At the r²SCAN molecular dynamics level, one impact of a neutral 25 eV F atom on single MoS2 sheet (θ = 0° from the surface normal, impact parameters b_1 = 1.44 Å and b_2 = 1.89 Å (both top-layer S), T_slab = 0 K, depth = 0 at the topmost host atom, negative above) (remark: one trajectory, not a mean) shows a potential energy change at 281.6 fs of 4.09 eV.

At the r²SCAN molecular dynamics level, the recoil ejection of Al from the surface of initially bare Al(110), then modified (added O: 2.2 per nm²) (kick along the outward normal to the Al atom, which has 6 Al-Al and 2 Al-O bonds to the surface and lies 1.29 Å below the highest atom, 0.90 nm² cell at 0 K, one trajectory after a recoil of 8.335 eV) shows a potential energy change at 71.41 fs of 5.38 eV, a potential energy change at 83.03 fs of 4.09 eV, a potential energy change at 99.32 fs of 6.29 eV, a potential energy change at 119.92 fs of 4.90 eV and a potential energy change at 149.8 fs of 7.29 eV.

According to r²SCAN molecular dynamics, the recoil ejection of AlF from the surface of AlN(0001) at an F coverage of 3/4 relative to the outermost Al atoms (13.12 eV outward normal kick, whole AlF moiety with shared ligands, anchored by 3 Al-N, 1 Al-F and 1 F-Al bonds, Al 1.69 Å below the highest atom, 1.00 nm² cell, 0 K, 1 trajectory) has a potential energy change at 7.43 fs of 1.95 eV, a potential energy change at 15.93 fs of 5.02 eV, a potential energy change at 26.05 fs of 6.89 eV, a potential energy change at 38.9 fs of 8.15 eV, a potential energy change at 60.97 fs of 9.85 eV and a potential energy change at 90.71 fs of 10.06 eV.

According to r²SCAN molecular dynamics, the recoil ejection of RuCl from the surface of pristine Ru(0001) after an uptake of 7.9 Cl atoms nm⁻² (kick along the outward normal to the group fragment of 1 Ru and 1 Cl as a whole with ligands that it shared with its neighbours, which has 9 Ru-Ru, 2 Ru-Cl and 2 Cl-Ru bonds to the surface and whose Ru lies 2.09 Å below the highest atom, 0.76 nm² cell at 0 K, one trajectory after a recoil of 10.08 eV) has a potential energy change at 14.89 fs of 1.04 eV, a potential energy change at 29.95 fs of 2.51 eV, a potential energy change at 46.34 fs of 3.61 eV, a potential energy change at 64.26 fs of 4.26 eV, a potential energy change at 82.29 fs of 4.94 eV and a potential energy change at 105.19 fs of 5.74 eV.

According to r²SCAN molecular dynamics, the recoil ejection of H2O from the surface of α-quartz SiO2(0001) with 9.7 geminal silanols per nm², then modified (added HCl: 4.2 per nm²) (kick along the outward normal to the group H2O as a whole, which has 1 O-Si bond to the surface and whose O lies 3.30 Å below the highest atom, 1.44 nm² cell at 0 K, one trajectory after a recoil of 7.016 eV) (remark: may be off, as the trajectory didn't conserve energy well) has a potential energy change at 6.47 fs of 1.77 eV, a potential energy change at 14.95 fs of 3.48 eV, a potential energy change at 33.98 fs of 3.64 eV, a potential energy change at 121.77 fs of 5.16 eV, a potential energy change at 147.99 fs of 4.85 eV and a potential energy change at 173.53 fs of 5.13 eV.

At the r²SCAN molecular dynamics level, one impact of a neutral 25 eV He atom on fluorinated monoclinic HfO2(-111), with 18.3 F per nm² (incident along the normal, on a line that passes 1.14 Å from F 1.0 Å above the top and 1.30 Å from Hf 0.5 Å below the top, slab at 0 K, depths below the host's highest atom, negative above it) (remark: the total energy wasn't well conserved; one trajectory, not a mean) shows a potential energy change at 312.8 fs of 7.00 eV.

At the r²SCAN molecular dynamics level, the recoil ejection of AlF from the surface of bare α-Al2O3(0001) treated so that O is replaced by 2 F (10.2 per nm²) (19.17 eV outward normal kick, whole AlF moiety with shared ligands, anchored by 1 Al-O, 3 Al-F and 1 F-Al bonds, Al 2.74 Å below the highest atom, 1.37 nm² cell, 0 K, 1 trajectory) shows a potential energy change at 72.32 fs of 9.05 eV, a potential energy change at 113.93 fs of 11.70 eV, a potential energy change at 163.69 fs of 13.36 eV, a potential energy change at 218.76 fs of 12.85 eV and a potential energy change at 293.63 fs of 11.86 eV.

At the r²SCAN molecular dynamics level, one impact of a neutral 25 eV Kr atom on initially adsorbate-free p(2×2) asymmetric-dimer Si(100) slab with Cl added at an areal density of 10.2 nm⁻² (impinging normally, impact parameters 1.55 Å (Cl, 0.7 Å below the top) and 1.81 Å (Cl, 1.9 Å below the top), slab 0 K, depth below the host's uppermost atom, negative if above) (remark: one trajectory, not a mean) shows a potential energy change at 1.3 fs of -0.03 eV, a potential energy change at 9.8 fs of 0.04 eV, a potential energy change at 18.4 fs of 0.57 eV, a potential energy change at 27.2 fs of 2.63 eV, a potential energy change at 34.7 fs of 4.69 eV and a potential energy change at 36.7 fs of 4.87 eV.

According to r²SCAN molecular dynamics, the recoil ejection of SiH from the surface of β-Si3N4 (0001) with surface densities of 6.0 Si–H and 6.0 NH per square nanometre (single 19.9 eV recoil event, entire SiH fragment knocked perpendicularly away from the surface, initially held by 3 Si–N bonds with its Si atom 1.16 Å lower than the highest atom, lateral cell area 1.50 nm², 0 K) (remark: may be off, as the trajectory didn't conserve energy well) has a potential energy change at 225.44 fs of 14.23 eV, a potential energy change at 270.78 fs of 14.60 eV and a potential energy change at 409.26 fs of 15.23 eV.

At the r²SCAN molecular dynamics level, one impact of a neutral 25 eV H atom on monolayer of WSe2 (incident along the normal, aimed at a point 0.1 Å from the highest W atom, on a line that passes 1.84 Å from Se at the top and 1.87 Å from Se at the top, slab at 0 K, depths below the host's highest atom, negative above it) (remark: one trajectory, not a mean) shows a potential energy change at 0.1 fs of -0.07 eV, a potential energy change at 1 fs of -0.08 eV, a potential energy change at 1.9 fs of 0.07 eV, a potential energy change at 2.9 fs of 0.53 eV, a potential energy change at 3.8 fs of 0.51 eV and a potential energy change at 4.7 fs of 6.84 eV.

According to r²SCAN molecular dynamics, one impact of a neutral 25 eV Ar atom on adsorbate-free MgO(100) (incident along the normal, aimed at a point 0.1 Å from the middle of the widest gap between the top atoms, on a line that passes 1.40 Å from O at the top and 1.45 Å from Mg at the top, slab at 0 K, depths below the host's highest atom, negative above it) (remark: the total energy wasn't well conserved; one trajectory, not a mean) has a potential energy change at 1.2 fs of -0.05 eV, a potential energy change at 7.1 fs of -0.04 eV, a potential energy change at 13 fs of 0.23 eV, a potential energy change at 19 fs of 1.95 eV, a potential energy change at 25.5 fs of 8.34 eV and a potential energy change at 28.6 fs of 11.63 eV.

At the r²SCAN molecular dynamics level, the recoil ejection of Mo from the surface of pristine Mo(110) after an uptake of 1.2 F atoms nm⁻² (one trajectory following a 8.21 eV push of Mo directly away from the surface along its normal, 10 Mo-Mo and 1 Mo-F bonds holding it, 1.48 Å beneath the uppermost atom, 0.84 nm² cell at 0 K) shows a potential energy change at 137.67 fs of 6.77 eV, a potential energy change at 176.9 fs of 6.79 eV and a potential energy change at 225.93 fs of 7.22 eV.

According to r²SCAN molecular dynamics, the recoil ejection of Br from the surface of pristine Cu(110) after an uptake of 2.8 Br atoms nm⁻² (outward normal impulse on an outermost bromine atom bound to the surface via 2 copper neighbors, recoil energy 3.941 eV, one trajectory in a 0.72 nm² simulation cell at 0 K) has a potential energy change at 17.18 fs of 0.62 eV, a potential energy change at 37.69 fs of 1.54 eV, a potential energy change at 62.6 fs of 2.32 eV, a potential energy change at 87.82 fs of 2.81 eV, a potential energy change at 123.06 fs of 3.05 eV and a potential energy change at 158.93 fs of 3.14 eV.